At the DFT (r2SCAN) level, Zn₂InSn₂ in P4/mbm shows an optical dielectric constant (real part, 633 nm) of -45 and an imaginary dielectric function ε_2(633 nm) of 22.